Computed values

Crystal; System; Functional; Remark; Result
clean Cu(111) single-crystal surface; ordered monolayer of the carboxylic acid C11H5F17O2 (R-COOH → RCOO* + ½ H2, R = 1H,1H,2H,2H-perfluorodecyl), molecular coverage 2.6 nm⁻², 1 per periodic cell; rev-vdW-DF2; not checked against measurements; "grafting energy per molecule from the vapour onto the ungrafted surface (favourable when negative) -1.07 eV; reaction energy per unit area relative to the uncoated surface and gas-phase molecules (negative = favorable) -2.8 eV/nm²; work function of the bare surface 5.08 eV"
Pca2_1 ZrO₂ (011) slab in vacuum (8 cation layers); polar axis along c, 1 HCl adsorbed on each surface per 38 Å² cell; one-shot HSE06 on r²SCAN+rVV10 orbitals and geometries; "not checked against measurements; includes the effect of the field from its faces' net charge; it may have no barrier to the lower form; rough, as the bare film leaves this phase; only metastable"; average adsorption energy E_ads per HCl molecule, referenced to the clean slab (negative if favourable) -1.237 eV